Computed values

- In2BrI, sheet: r2SCAN (remark: doubtful) EA 4.87 eV
- Ge2SSe3, sheet: r2SCAN (remark: doubtful) EA 5.83 eV
- InSiTe3, two-dimensional crystal, strained +3% along both in-plane axes: LDA EA 4.72 eV
- InSe (indium monoselenide), two-dimensional crystal: PBEsol EA 4.32 eV
- Sn2GeSe6, two-dimensional crystal, strained +0.5% along both in-plane axes: r2SCAN EA 5.51 eV
- Pb2SSe, two-dimensional crystal: HSE06@PBE (remark: doubtful) EA 2.75 eV
- PbFI, sheet, +1% uniaxial strain in its plane, at right angles to a shortest lattice vector: N12-SX EA 3.78 eV
- Ge2Bi2Se5, sheet: mTASK EA 4.11 eV
- GeBiSbTe4, two-dimensional crystal, strained +1.2% along both in-plane axes: HSEsol (remark: doubtful) EA 5.16 eV
- As5P, sheet, +1.5% biaxial strain in its plane: PBEsol (remark: doubtful: the k-points may have missed a band edge, or a crossing of bands) EA 3.87 eV
- InCl3 (indium(III) chloride), two-dimensional crystal: PBEsol EA 4.17 eV
- VOCl, sheet: HSEsol (remark: doubtful: this k-mesh is coarse for a metal) EA 4.88 eV
- PuI3, sheet: LDA+U+SOC EA 4.16 eV
- AgAs2BiSe6, two-dimensional crystal, in the AgP2BiSe6 lattice: revTPSS (remark: doubtful) EA 4.75 eV
- CdBr2 (cadmium(II) bromide), two-dimensional crystal, uniaxial strain of +2% in the sheet plane, transverse to the shortest primitive vector: LDA EA 4.17 eV
- SnMoS4, two-dimensional crystal, strained +1.6% along both in-plane axes: PBEsol EA 5.86 eV